With DFT-r2SCAN, we obtain for trigonal Cr5Se6S2 in P-3m1 a principal component of the electric field gradient at the selenium site of 8.86 ×10²¹ V/m², an EFG asymmetry (Se) of 0.31, a principal component of the electric field gradient at the sulfur site of -1.07 ×10²¹ V/m², an EFG asymmetry (S) of 0.00, a S quadrupolar coupling constant CQ (absolute value) of 1.79 MHz and a highest nuclear quadrupole resonance frequency of sulfur of 0.896 MHz.
Calculations on orthorhombic KBe2PH2 in Cmcm with DFT-r2SCAN yield a principal component of the electric field gradient at the potassium site of -0.43 ×10²¹ V/m², an EFG asymmetry (K) of 0.29, a K quadrupolar coupling constant CQ (absolute value) of 0.624 MHz, a highest nuclear quadrupole resonance frequency of potassium of 0.316 MHz, a principal component of the electric field gradient at the beryllium site of -0.25 ×10²¹ V/m² and an EFG asymmetry (Be) of 0.43.
With DFT-r2SCAN, we obtain for orthorhombic SrCu2S2 in Pnma a principal component of the electric field gradient at the strontium site of -3.82 ×10²¹ V/m², an EFG asymmetry (Sr) of 0.03, a Sr quadrupolar coupling constant CQ (absolute value) of 28.2 MHz and a highest nuclear quadrupole resonance frequency of strontium of 4.70 MHz.
Calculations on Ba2Ga3Si in P-6m2 with DFT-r2SCAN yield a principal component of the electric field gradient at the barium site of -2.77 ×10²¹ V/m², an EFG asymmetry (Ba) of 0.00, a Ba quadrupolar coupling constant CQ (absolute value) of 15.8 MHz, a highest nuclear quadrupole resonance frequency of barium of 7.91 MHz, a principal component of the electric field gradient at the silicon site of -2.58 ×10²¹ V/m² and an EFG asymmetry (Si) of 0.00.
With DFT-r2SCAN, we obtain for YScPd2 in P4/mmm a principal component of the electric field gradient at the palladium site of -0.89 ×10²¹ V/m², an EFG asymmetry (Pd) of 0.00, a Pd quadrupolar coupling constant CQ (absolute value) of 14.2 MHz and a highest nuclear quadrupole resonance frequency of palladium of 4.25 MHz.
With DFT-r2SCAN, we obtain for hexagonal YPt3Zn2 in P6_3/mmc a principal component of the electric field gradient at the yttrium site of -2.98 ×10²¹ V/m², an EFG asymmetry (Y) of 0.00, a principal component of the electric field gradient at the zinc site of 3.10 ×10²¹ V/m², an EFG asymmetry (Zn) of 0.00, a Zn quadrupolar coupling constant CQ (absolute value) of 9.16 MHz and a highest nuclear quadrupole resonance frequency of zinc of 2.75 MHz.
With DFT-r2SCAN, we obtain for rhombohedral Sc2SnC in R-3m a principal component of the electric field gradient at the scandium site of 1.14 ×10²¹ V/m², an EFG asymmetry (Sc) of 0.00, a Sc quadrupolar coupling constant CQ (absolute value) of 6.08 MHz, a highest nuclear quadrupole resonance frequency of scandium of 1.30 MHz, a principal component of the electric field gradient at the tin site of -37.3 ×10²¹ V/m² and an EFG asymmetry (Sn) of 0.00.
With DFT-r2SCAN, we obtain for orthorhombic DyNi4Si in Cmmm a principal component of the electric field gradient at the silicon site of 2.77 ×10²¹ V/m² and an EFG asymmetry (Si) of 0.14.
Calculations on BaSrCu2Sb2 in P-3m1 with r²SCAN+rVV10 yield a principal component of the electric field gradient at the barium site of -4.24 ×10²¹ V/m², an EFG asymmetry (Ba) of 0.00, a Ba quadrupolar coupling constant CQ (absolute value) of 24.2 MHz, a highest nuclear quadrupole resonance frequency of barium of 12.1 MHz, a principal component of the electric field gradient at the strontium site of -0.89 ×10²¹ V/m² and an EFG asymmetry (Sr) of 0.00.
Calculations on Sr2ScTaO6 in Fm-3m with DFT-r2SCAN yield a principal component of the electric field gradient at the strontium site of 0.00 ×10²¹ V/m², a principal component of the electric field gradient at the scandium site of 0.00 ×10²¹ V/m², a principal component of the electric field gradient at the tantalum site of 0.00 ×10²¹ V/m², a principal component of the electric field gradient at the oxygen site of -0.76 ×10²¹ V/m², an EFG asymmetry (O) of 0.00 and an O quadrupolar coupling constant CQ (absolute value) of 0.469 MHz.
Calculations on hexagonal Ti9W4Co in P6_3/mmc with DFT-r2SCAN yield a principal component of the electric field gradient at the cobalt site of 8.74 ×10²¹ V/m², an EFG asymmetry (Co) of 0.00, a Co quadrupolar coupling constant CQ (absolute value) of 88.7 MHz and a highest nuclear quadrupole resonance frequency of cobalt of 19.0 MHz.
With DFT-r2SCAN, we obtain for monoclinic LiSr2AtO6 in C2/m a principal component of the electric field gradient at the lithium site of 0.02 ×10²¹ V/m², an EFG asymmetry (Li) of 0.59, a Li quadrupolar coupling constant CQ (absolute value) of 0.019 MHz, a highest nuclear quadrupole resonance frequency of lithium of 0.010 MHz, a principal component of the electric field gradient at the strontium site of -3.63 ×10²¹ V/m² and an EFG asymmetry (Sr) of 0.53.
Calculations on orthorhombic La8MgGa2 in Immm with DFT-r2SCAN yield a principal component of the electric field gradient at the magnesium site of 0.60 ×10²¹ V/m², an EFG asymmetry (Mg) of 0.28, a Mg quadrupolar coupling constant CQ (absolute value) of 2.90 MHz, a highest nuclear quadrupole resonance frequency of magnesium of 0.856 MHz, a principal component of the electric field gradient at the gallium site of 3.02 ×10²¹ V/m² and an EFG asymmetry (Ga) of 0.45.
Calculations on CoRhSi in Cmcm with DFT-r2SCAN yield a principal component of the electric field gradient at the silicon site of -2.60 ×10²¹ V/m² and an EFG asymmetry (Si) of 0.32.
With DFT-r2SCAN, we obtain for monoclinic AgTa3O8 in P2_1/c a principal component of the electric field gradient at the silver site of -2.94 ×10²¹ V/m² and an EFG asymmetry (Ag) of 0.67.
Calculations on Ni2InGa in P4/mmm with DFT-r2SCAN yield a principal component of the electric field gradient at the nickel site of -0.46 ×10²¹ V/m², an EFG asymmetry (Ni) of 0.00, a Ni quadrupolar coupling constant CQ (absolute value) of 1.80 MHz, a highest nuclear quadrupole resonance frequency of nickel of 0.899 MHz, a principal component of the electric field gradient at the indium site of -3.44 ×10²¹ V/m² and an EFG asymmetry (In) of 0.00.